{"compound": "rhombohedral RbYIn₂Cl₆", "space_group": "R3", "system": "neutral Cl vacancy (V_Cl) (site 2 of 2), 30-atom simulation cell", "method": "LDA", "net spin moment of the cell [μB]": 1.001, "largest spin moment on one atom [μB]": 0.197}